Calculations on the metal atom (of those within 4 Å) whose 1s level changes most at an O vacancy (charge +2) in non-crystalline InGaZnO4 formed by cooling at 3 kelvin per picosecond with HSE06 ΔSCF on r²SCAN geometries (remark: not checked against measurements; a learned potential made the glass; some sites aren't minima in HSE06; most sites include a lasting rearrangement of the glass) yield an intersite spread in the chemical shift of the Ga 2p photoelectron binding energy (1σ, restricted to the 11 sites where that atom is Ga) of 0.61 eV. Calculations on the metal atom (of those within 4 Å) whose 1s level changes most at an O vacancy (charge +2) in a-In–Ga–Zn–O with cation ratio In:Ga:Zn = 1:3:2 with HSE06 ΔSCF on r²SCAN geometries (remark: not checked against measurements; a learned potential made the glass; some sites include a lasting rearrangement of the glass) yield an intersite spread in the chemical shift of the Ga 2p photoelectron binding energy (1σ, restricted to the 14 sites where that atom is Ga) of 0.23 eV, an intersite spread in the chemical shift of the In 3d photoelectron binding energy (1σ, restricted to the 6 sites where that atom is In) of 0.48 eV and an intersite spread in the chemical shift of the Zn 2p photoelectron binding energy (1σ, restricted to the 13 sites where that atom is Zn) of 0.56 eV. With LAK ΔSCF on r²SCAN geometries, we obtain for the metal atom (of those within 4 Å) whose 1s level changes most at interstitial H (charge +1) in a-In–Ga–Zn–O with cation ratio In:Ga:Zn = 1:4:1 (remark: not checked against measurements; a learned potential made the glass; some sites include a lasting rearrangement of the glass) an intersite spread in the chemical shift of the Ga 2p photoelectron binding energy (1σ, restricted to the 24 sites where that atom is Ga) of 0.23 eV and an intersite spread in the chemical shift of the Zn 2p photoelectron binding energy (1σ, restricted to the 5 sites where that atom is Zn) of 0.52 eV. With r²SCAN ΔSCF, we obtain for the metal atom (of those within 4 Å) whose 1s level changes most at an O vacancy (charge +2) in a-In-Ga-O (cation ratio In:Ga = 1:1) (remark: not checked against measurements; a learned potential made the glass; some sites include a lasting rearrangement of the glass) an intersite spread in the chemical shift of the Ga 2p photoelectron binding energy (1σ, restricted to the 11 sites where that atom is Ga) of 0.47 eV.